Computed values

bare β-Si₃N₄ (0001) surface, C atom (in C3H7O; bonded to H, O and 2 C) of reacted AlMe2(OiPr) (split into Al (on N), 2 × CH3 (on Si) and C3H7O (on Si)), coverage 0.67 per nm² by PBEsol ΔSCF on r2SCAN+rVV10 geometries (remark: its lab check passed, but had no case like this; the surface is metastable, as it has a lower form; other products may be lower) => C 1s binding energy (referenced to the vacuum level of the adsorbate-free surface, calibrated to one measured line) 292.23 eV
cubic PtAl₂ (platinum dialuminide) (Fm-3m), V_Al–Cl complex, Cl next to 4 Pt and 6 Al by PBEsol on rescaled r2SCAN geometries (remark: not checked against measurements; the lowest interstitial has a host atom off its site, which may take a high barrier to reach; in the undisturbed crystal it would dissolve less, bind to vacancies much more strongly and perhaps move faster) => ZPE-uncorrected E_bind(Cl_i–vacancy) with attraction taken as positive 0.76 eV, zero-point-corrected vacancy binding energy E_bind of interstitial Cl (ZPE from r2SCAN, positive when binding is favorable) 0.76 eV
ordered Hf₀.₅Zr₀.₅O₂ (Pc), Y incorporated on the Zr sublattice, polar orthorhombic phase, Hf and Zr in alternate (001) planes, charge +1, spin 1, about C1 symmetry, nucleus: Zr with 7 O at 2.08 to 2.19 Å, 2.13 Å from the atom with the most spin by r2SCAN on HSE06 geometries (remark: a lower, rearranged state exists; the isotropic part is numerically unsure by about 3 MHz; the isotropic part lacks core polarization; in a test radical the isotropic part was over 25% off the all-electron value) => ⁹¹Zr Fermi contact term A_iso 6.97 MHz
hexagonal NbN (niobium mononitride) (P-6m2), migration of the O interstitial, at the highest saddle for diffusion along [001], O next to 3 N and 6 Nb by r2SCAN => lower vibrational energy ħω of O perpendicular to the migration path (host atoms fixed) 88 meV, vibrational quantum of O for the higher of two modes orthogonal to the reaction coordinate (rigid host) 88 meV
amorphous 5:1:6 indium-gallium-zinc oxide, O atom (neighbours Zn at 1.86 Å (which has 4 O), Zn at 1.88 Å (4 O), In at 2.03 Å (4 O)), defect-free, quenched sample 5, 1 eV broadening, energy scale calibrated to ZnO's measured peak by LAK with a full core hole on r2SCAN geometries (remark: such values missed their lab check; a learned potential made the glass) => O K-edge absorption threshold (taken at a cross-section of 0.25 Mb) 531.63 eV, centre of gravity of the oxygen K-edge X-ray absorption spectrum over 528–548 eV 538.53 eV, energy of the 1st of 3 peaks in the oxygen K-edge X-ray absorption spectrum 533.8 eV, energy of the 2nd of 3 peaks in the O K-edge XANES 535.4 eV, hν at O K-edge XAS peak 3 of 3 537.0 eV
hexagonal La2O3 (P-3m1), Au on La's site by HSE06 => nearest-neighbour distance dNN of Au (neighbour: O), charge 0 1.97 Å, distance of the Au atom from the lattice site, charge 0 1.09 Å, nearest-neighbour distance dNN of Au (neighbour: O), charge -2 2.00 Å, distance of the Au atom from the lattice site, charge -2 1.08 Å, nearest-neighbour distance dNN of Au (neighbour: O), charge -4 3.00 Å, distance of the Au atom from the lattice site, charge -4 1.03 Å
tetragonal Ru₂Al₃ intermetallic (I4/mmm), solute Cu atoms, rich limits set by the pure elements or spontaneous vacancies, ignoring other compounds by RPBE on r2SCAN geometries (remark: the same calculation in r2SCAN missed its lab check; this route is in doubt) => equilibrium activation energy for diffusion by the Ru vacancy mechanism, relative to its most stable site (Ru-rich limit) 5.69 eV, Q (V_Al mechanism, equilibrium, Ru-rich, from the most stable site) 2.55 eV, Q (V_Ru mechanism, equilibrium, Al-rich, from the most stable site) 3.39 eV, equilibrium activation energy for diffusion by the Al vacancy mechanism, relative to its most stable site (Al-rich limit) 5.87 eV
amorphous 1:4:1 indium-gallium-zinc oxide, O atom (neighbours Ga at 1.87 Å (which has 4 O), Zn at 2.02 Å (4 O), Ga at 2.15 Å (5 O), Zn at 2.20 Å (4 O)), defect-free, quenched sample 4, 1 eV broadening, energy scale calibrated to ZnO's measured peak by LAK with a full core hole on r2SCAN geometries (remark: not checked against measurements; a learned potential made the glass) => O K-edge absorption cross section at the 1st of 3 peaks 1.52 Mb, O K-edge XANES peak height (absolute cross section, 2nd of 3 peaks) 0.67 Mb, O K-edge absorption cross section at the 3rd of 3 peaks 0.44 Mb
wurtzite CdSe (P63mc), interstitial K, with the pure elements as reservoirs by r2SCAN+rVV10 with HSE06 band edges (remark: a lower state may be missing; not checked against measurements) => formation energy with the Fermi level at midgap -1.21 eV, thermodynamically stable charge state at EF = E_VBM + Eg/2 1 e
bare β-Ga2O3(010), ordered monolayer of the thiol C18H38S (R-SH → RS* + H*, R = octadecyl, H* on a surface anion) by r2SCAN+rVV10 on rev-vdW-DF2 geometries (remark: not checked against measurements; the uncoated surface has a lower, rebuilt form; a small difference, which magnifies errors; at one density or more, includes a rearrangement of the surface) => incremental reaction energy per added molecule (1.46 → 2.91 nm⁻², negative if exothermic) -3.6 eV
V_Ga near the Al₂SiO₅/GaN(0001) interface, 6.1 Å into the GaN from interface 1, the Ga face, (0001), of GaN against Al2SiO5, at a site bonded to 4 N, Fermi level at the VBM of GaN, against α-Ga by HSE06 (remark: one site in one model; the defect moves or rebonds away from this site; a hybrid's energy for a metal is a doubtful reference; not checked against measurements) => defect formation energy in charge state +2 6.18 eV
monoclinic zirconium dioxide, Ni incorporated on the Zr sublattice, charge +2, spin 1, about C1 symmetry, nucleus: O with 3 Zr at 2.15 to 2.23 Å, 2.57 Å from the atom with the most spin by r2SCAN on HSE06 geometries (remark: a lower, rearranged state exists) => electric quadrupole interaction constant eQV_zz/h of O-17 -11.1 MHz, Voronoi atomic spin population ρ 0.700 electrons
cubic ordered AlSb₀.₁₂₅As₀.₈₇₅ (F-43m), Sc incorporated on the Al sublattice, an ordered alloy, on the 16e site with 4 As neighbours at a mean 2.48 Å by DD-RSH-CAM => sole stable charge state 0.00 e
amorphous 3:1:1 indium-gallium-zinc oxide, 21 O atoms (those within 4 Å of the defect) at an O vacancy with one H 3.9 Å away (charge +1; as H on metal; the missing O was bonded to 1 In and 3 Zn; the metals nearest to the vacant site are Zn at 2.0 Å, Zn at 2.1 Å, Zn at 2.4 Å, In at 2.5 Å and In at 3.0 Å) by r2SCAN (remark: not checked against measurements; a learned potential made the glass; without the cell's charged background, about 0.2 eV higher per unit of positive charge) => average initial-state O 1s core-level binding energy shift relative to the same atoms in the defect-free structure 0.17 eV
the gas-phase dissociation Hf(OMe)4(py) → Hf(OMe)3(py) + OCH3, py: pyridine by B2GP-PLYP-D3(BJ)//ωB97X-D3(BJ) (remark: not checked against measurements) => BDE at 0 K 4.50 eV
alpha-aluminum oxide, defect pair of Ga incorporated on the Al sublattice and Zn incorporated on the Al sublattice, charge +1, spin 1, about C1 symmetry, nucleus: Zn with 6 O at 1.92 to 2.23 Å, part of the defect, 2.23 Å from the atom with the most spin by HSE06 (remark: HSE06, which gave the structure, may spread the hole too far) => ⁶⁷Zn quadrupolar coupling constant CQ -15.2 MHz, asymmetry parameter η 0.61, Voronoi atomic spin population ρ 0.150 electrons, atomic s spin population ρs (PAW sphere) -0.028 electrons, p-projected spin magnetization within the atom's PAW sphere -0.032 electrons, Nd↑ − Nd↓ in the atom's PAW sphere 0.210 electrons
amorphous 1:3:6 indium-gallium-zinc oxide, In atom (bonded to 5 O; 3.66 Å from the defect) at an O vacancy with one H 2.9 Å away (charge -1; as H on metal; the missing O was bonded to 1 Ga and 3 Zn; the metals nearest to the vacant site are Zn at 1.7 Å, Ga at 1.7 Å, Zn at 1.7 Å, Zn at 2.6 Å and Zn at 2.9 Å) by r2SCAN (remark: such values missed their lab check, which had only other elements; a learned potential made the glass; metals trap two of the electrons, and in HSE06 such forms are almost never as stable as charge +1) => ¹¹⁵In NMR quadrupolar coupling parameter C_Q 226 MHz, electric field gradient asymmetry parameter 0.84
Si₀.₅Ge₀.₅(100)-(2×1) with one H per dimer atom, etch step H2O2(g) → H2O (near the surface, with no covalent bond to it) + O (on its neighbour Si and a further Si), with the surface's Si-Si parted (the first reaction of H2O2 near the Ge-Si back bond of (*Si)2(*SiH)GeH), near the site: one Si atom starts bonded to Si at 2.35, Ge at 2.38, Ge at 2.40, Ge at 2.41 Å, 1.22 nm² cell by rev-vdW-DF2//r2SCAN+rVV10 (remark: not checked against measurements; one random arrangement of the alloy) => energy of adsorption before the reaction step (negative if bound) -0.27 eV, reaction energy relative to the separated reactants -4.76 eV
m-hafnia, defect pair of Si incorporated on the Hf sublattice and Ti incorporated on the Hf sublattice, charge 0, atom: Si with 4 O at 1.65 to 1.72 Å, part of the defect by HSE06 ΔSCF on r2SCAN geometries (remark: such values missed their lab check; the frozen core may make Si's shifts 10 to 20% too large) => Si 2p BE shift referenced to the silicon-on-hafnium defect with charge 0 -0.09 eV
InGaZnO₄ in a low-density amorphous state at 5.53 g/cm³, O atom (of a hydroxyl; neighbours Zn at 2.05 Å (which has 4 O), In at 2.16 Å (6 O), In at 2.57 Å (6 O); H at 0.968 Å; 0.97 Å from the defect) at interstitial H (charge +1; as a hydroxyl; nearest metals Zn at 2.4 Å, In at 2.6 Å, In at 2.7 Å, Ga at 2.9 Å and In at 3.4 Å), 1 eV broadening, energy scale calibrated to ZnO's measured peak by r2SCAN with a full core hole (remark: not checked against measurements; a learned potential made the glass; includes a lasting rearrangement of the glass) => O K-edge absorption cross section at the 1st of 2 peaks 1.35 Mb, O K-edge XANES peak height (absolute cross section, 2nd of 2 peaks) 0.81 Mb
Ge solute atom at the Σ3 (112) symmetric tilt grain boundary about [1-10] in fcc Rh, one solute atom per 0.71 nm² by r2SCAN (remark: only its sign was checked against measurements) => Rice-Wang ΔW_sep per solute, most favorable free-surface site on either side of the fracture (< 0 embrittling) -1.01 eV, segregation-induced change in ideal work of fracture per unit area, solute at its most stable site on either fracture surface -0.23 J/m²
a shorted capacitor of polar (Pca21) Hf0.5Zr0.5O2 (001) between Pd(111) electrodes, 8 cation planes thick, ordered alloy, fcc Pd strained to fit the film, abrupt single-domain model, polarization counted from cubic fluorite by self-consistent HSE06 on r2SCAN+rVV10 geometries (remark: the same calculation in HSE06 missed its lab check; the electrode is strained by up to 5.4%; a hybrid is unreliable in the metal) => Schottky barrier for electrons ΦBn (P away from the contact) 2.85 eV, φBn at the interface where P points from the film into the electrode 3.53 eV, hole barrier height for polarization directed away from the interface 2.91 eV, hole barrier height for polarization directed toward the interface 2.23 eV
orthorhombic RhSi (rhodium silicide) (Pnma), migration of the I interstitial, at rest I takes a site of Si and pushes that atom out, at the highest saddle for diffusion in three dimensions, I next to 3 Rh and 3 Si, host Rh/Si displaced off the lattice sites by r2SCAN (remark: rough, from a coarse k-mesh) => defect relaxation volume 34.8 Å3
orthorhombic (Pca2_1) ZrO₂(001) ferroelectric capacitor with Cu(111) electrodes at zero bias, 8 cation planes thick, fcc Cu strained to fit the film, abrupt single-domain model, polarization counted from cubic fluorite by r2SCAN+rVV10 (remark: this method missed its lab check; includes any change in the interface's bonding) => ΔφBn on switching P from pointing toward the electrode to pointing away from it -0.72 eV, effective screening length λ_eff -0.050 Å
gaseous Ge(GeH3)Cl3, name: trichloro(germyl)germane by CCSD(T)//ωB97X-D3(BJ) (remark: not checked against measurements) => adiabatic ionization energy 9.90 eV, vertical EA 0.21 eV, adiabatic electron affinity EA_ad 1.33 eV, vertical photodetachment energy of the anion 3.22 eV
the reaction Co(tmeda)* → Co(CH3N(CH2)CH2CH2N(CH3)CH3)* + H* on Co/Si-terminated CoSi2(110), tmeda: tetramethylethylenediamine by harmonic transition-state theory on RPBE//rev-vdW-DF2 => log10 of the rate constant of the forward reaction in s⁻¹ at 200 °C 6.7, log10 of the rate constant of the forward reaction in s⁻¹ at 300 °C 8.0, log10 of the rate constant of the forward reaction in s⁻¹ at 400 °C 8.9, 300 °C reverse rate constant per site at unit coverages, log10(k/s⁻¹) 9.1
isolated Ga adatom on H-covered Ru(0001) (1 ML H, fcc sites) by transition-state theory on rev-vdW-DF2 with r2SCAN+rVV10's prefactor (remark: the same calculation in r2SCAN+rVV10 missed its lab check on barriers; only a scale, as the barrier is under 3 kT) => hopping rate per path in the easiest direction at 25 °C 1.1e+11 s⁻¹, hopping rate per path in the easiest direction at 100 °C 1.9e+11 s⁻¹, hopping rate per path in the easiest direction at 250 °C 3.5e+11 s⁻¹, hopping rate per path in the easiest direction at 400 °C 4.9e+11 s⁻¹
SrO-terminated tetragonal SrTiO₃(001), initially clean, with 14.9 HCl nm⁻² adsorbed, 1.21 nm² cell by rev-vdW-DF2//r2SCAN+rVV10 (remark: a lower structure may exist; a rebuilt layer, which a real surface needn't reach) => vacuum potential energy step change from the unmodified surface, relative to the deep-slab potential 4.04 eV
GaN(0001) with 0.75 ML OH and 0.25 ML H₂O together capping every top Ga atom, surface O atom (bonded to 2 H and Ga; donating 2 H bonds to O; 0.1 Å below the adsorbate-free surface's top heavy atom) beside the adsorbed product of the step O-H* + Si2Cl6 → O-Si(SiCl3)Cl2* + HCl (SiCl3 = trichlorosilyl), coverage 0.95 per nm² by r2SCAN ΔSCF on r2SCAN+rVV10 geometries (remark: its lab check passed, but had no case like this; the slab has an unscreened polarization field; the surface is metastable, as it has a lower form; the slab's own field lowers the top's lines by roughly 0.2 eV against the substrate's; the product may have lower forms) => O 1s binding energy (referenced to the vacuum level of the adsorbate-free surface, calibrated to one measured line) 538.06 eV
As vacancy near the interface of In₀.₅Al₀.₅As strained in-plane to the In₀.₅Ga₀.₅As(001) lattice, 6.6 Å into the In0.5Ga0.5As from interface 1, at a site bonded to 2 Ga + 2 In by HSE06 (remark: one site in one model; this method missed its lab check) => a_iso (115In, atom with the most spin, q = +2) 430.6 MHz
(101) surface of α-cristobalite SiO₂ with a single-silanol density of 4.9 nm⁻², surface O atom (bonded to Si, and to Zr of the adsorbate; 0.2 Å below the adsorbate-free surface's top heavy atom) beside the adsorbed product of the step O-Zr(C5H5)(NMe2)2* + O3 → O-Zr(C5H5)(NMe2)(NMeCH2-OOOH)* (earlier: ZrCp(NMe2)3 binds at O-H and loses NMe2 as HNMe2), coverage 0.61 per nm² by r2SCAN ΔSCF on r2SCAN+rVV10 geometries (remark: its lab check passed, but had no case like this; the product may have lower forms) => oxygen 1s core-electron binding energy shift (ΔCEBE) from the same level in the substrate -1.47 eV, O 1s BE shift from the substrate line (initial-state part only) -0.63 eV
acetic acid adsorbed on Pt(111), with a quarter layer of O in fcc hollows (2×2), coverage 0.94 per nm², intact by r2SCAN+rVV10 (remark: at best metastable, as a reacted form is lower in r2SCAN+rVV10) => surface distortion energy 0.08 eV, adsorbate distortion energy 0.18 eV, interaction energy (E_int) of the distorted fragments, adsorbate and surface -1.16 eV, dispersion component of the adsorption energy from the nonlocal correlation functional -0.32 eV